{"compound": "Ga at the coincidence boundary between Mo (110) and TiN (001)", "system": "solute at an Mo site, 3.2 Å from the interface plane, 0.84 nm² of interface per solute atom, matching 12:10 surface unit cells, rotated 26.2°, TiN at -1.9% and -4.1% strain", "method": "r2SCAN meta-GGA", "remark": "not checked against measurements; an idealized interface, with no sites tried inside the TiN", "segregation energy from a substitutional site in bulk Mo (negative if bound) [eV]": -0.18}
{"compound": "interfacial Bi in Mo(110)/bcc Ta(110) matched in a coincidence cell", "system": "most strongly compressed Mo site, area per solute 0.63 nm², surface cells matched 9:8, θ = 19.5°, ε(Ta) = 1.1% and 1.1%", "method": "r2SCAN meta-GGA", "remark": "not checked against measurements; an idealized interface, with no sites tried inside the Ta; an atom of the conductor has entered the other material", "segregation energy from a substitutional site in bulk Mo (negative if bound) [eV]": 0.02}
{"compound": "Ir at the Σ17 (530)[001] symmetric tilt grain boundary in bcc Mo", "system": "substituting on the most compressed Mo site, one solute atom per 0.87 nm²", "method": "r2SCAN meta-GGA", "remark": "this method missed its lab check", "segregation energy from a substitutional site in bulk Mo (negative if bound) [eV]": -0.88}
{"compound": "lanthanum at the coincidence-lattice interface of molybdenum (110) with the aluminum-terminated (0001) face of α-phase Al2O3", "system": "one impurity atom per 0.77 nm², near-coincidence match of 11:4 surface cells, in-plane rotation 7.1°, misfit accommodated by straining Al2O3 2.4% and -3.9%", "method": "RPBE", "remark": "not checked against measurements; an idealized interface, with no sites tried inside the Al2O3; the cell's two interfaces act on each other across the thin layer; a lower, rearranged form isn't counted", "segregation energy from a substitutional site in bulk Mo (negative if bound) (most stable site) [eV]": -3.64}